crystal & system & method & remark & result \\
\hline
β-Si$_3$N$_4$(0001) with 6.0 × 10^14 cm⁻² NH$_2$ and 6.0 × 10^14 cm⁻² NH & etch step (*N)2GeF2 + HF(g) → (*N)GeF3···*NH (HF adding across the Ge-N back bond; once the site has reacted with 1 HF; Ge in place of the reacting Si atom; the site also has a dative bond to *NH2), cell area 1.50 nm² & r²SCAN+rVV10 & - & zero-point correction to the activation barrier (from the adsorbed state) -0.05 eV; zero-point correction to the transition-state energy (relative to the separated reactants) 0.01 eV; zero-point correction to the adsorption energy before reaction 0.05 eV; zero-point correction to the reaction energy (from the separated reactants to the product) 0.14 eV \\
H-terminated Ge(110) except at the reaction site & reaction SiH2Br2(g) → SiH2Br* + Br* (dissociative adsorption) at two bonded surface atoms (bare Ge and bare Ge), surface supercell of 1.36 nm² & r²SCAN+rVV10 & - & zero-point correction to the activation barrier (from the adsorbed state) -0.01 eV; zero-point correction to the transition-state energy (relative to the separated reactants) 0.00 eV; zero-point correction to the adsorption energy before reaction 0.01 eV; zero-point correction to the reaction energy (from the separated reactants to the product) 0.02 eV \\
hydroxylated α-Al2O3(0001), with 15.3 bridging OH per nm² & reaction O-H* + In(NMe2)3 → O-In(NMe2)2* + HNMe2 (first ligand exchange), 1.37 nm² cell & r²SCAN+rVV10 & - & zero-point correction to the activation barrier (from the adsorbed state) -0.11 eV; zero-point correction to the transition-state energy (relative to the separated reactants) -0.07 eV; zero-point correction to the adsorption energy before reaction 0.04 eV; zero-point correction to the reaction energy (from the separated reactants to the separated products) 0.01 eV \\
amorphous SiO2 with 4.1 OH per nm² & reaction O-H* + O-SnCl3* → (O)2SnCl2* + HCl (later ligand exchange; following O-H* + SnCl4 → O-SnCl3* + HCl; the grafted Sn is bonded to one O and one OH of the surface), 1.45 nm² cell & r²SCAN+rVV10 & one patch of a glass that a learned potential made & zero-point correction to the activation barrier -0.08 eV; zero-point correction to the reaction energy (to the separated products) -0.14 eV \\
Si(111) covered by 1 ML H (one per top Si atom) & etch step (*Si)2SiI2 + I(g) → (*Si)SiI3 + *Si• (I• breaking the Si-Si back bond; once the site has reacted with 1 HI), cell area 1.15 nm² & r²SCAN+rVV10 & its electronic state is in doubt & zero-point correction to the activation barrier (from the adsorbed state) -0.02 eV \\
hydroxylated monoclinic HfO2(-111), with 2.3 terminal OH, 2.3 bridging OH and 2.3 H2O per nm² & reaction O-H* + Hf(NMe2)4 → O-Hf(NMe2)3* + HNMe2 (first ligand exchange), 1.31 nm² cell & r²SCAN+rVV10 & - & zero-point correction to the activation barrier (from the adsorbed state) -0.01 eV; zero-point correction to the transition-state energy (relative to the separated reactants) -0.02 eV; zero-point correction to the reaction energy (from the separated reactants to the separated products) 0.00 eV \\